Calculated properties

Q: What does rev-vdW-DF2 give for monoclinic LiFeI₄ in P2/m (spins antiparallel between neighbouring (001) planes)?
A: The atomic volume is 30.8 Å³ per atom.

Q: What does WC give for monoclinic ordered Hf₀.₂₅Zr₀.₇₅N in C2/m?
A: The density of states within about 0.2 eV of the Fermi energy is 0.319 states/eV per atom.

Task: estimate the BEEF-vdW result for trigonal Au₂SnBi in P3̄m1.
Answer: density of states within about 0.4 eV of the Fermi energy 0.442 states/eV per atom and configurational energy (P3m1 ordering taken as zero) 0.660 meV atom⁻¹

Task: estimate the r2SCAN+D3(BJ)-ATM result for monoclinic Na₂CaHfTe₄ in P2/m (+2% (010) biaxial strain).
Answer: atomic volume 30.8 Å³ per atom

Task: estimate the DFT-LDA result for NbWSe5 in P21/m (remark: doubtful: it includes the strain energy of another functional's geometry).
Answer: ΔHf -0.57 eV per atom

Q: What does PET-OMat-S (machine-learned potential) give for γ-Nb₄N₃ in I4/mmm (-0.75% [110] uniaxial strain)?
A: The strain energy is 0.638 meV atom⁻¹ and the uniaxial tensile stress (negative in compression) is -2.265 GPa.

Q: What does HSE06+D3 give for monoclinic MgGeO₃ (magnesium metagermanate) in P2₁/m (at 3 GPa)?
A: The longest O bond length in the first coordination shell is 1.772 Å and the relative volume change is -5.389 %.

Task: estimate the HSE06 hybrid DFT result for MgCdSeTe in R3m (-1% biaxial strain in the (10-10) plane).
Answer: calculated direct band gap 1.805 eV, strain energy 1.406 meV atom⁻¹ and mean biaxial stress (tension positive) -0.671 GPa